DFT results

formula & case & functional & remark & interatomic distance between bonded O and Ru atoms [Å] & distance from adsorbate O to the bonded surface Si atom [Å] & Δz above the uppermost heavy atom of the adsorbate-free surface [Å] \\
\hline
Si(111):Cl with a single Cl on every topmost Si atom & O atom (in O2Ru; bonded to Ru, and to Si of the surface) of reacted RuO4 (split into ClO2Ru (with Cl from the slab, on Si) and 2 × O (on Si)), θ = 0.87 nm⁻² & r²SCAN+rVV10 & other products may be lower & 1.88 & 1.60 & -0.3 \\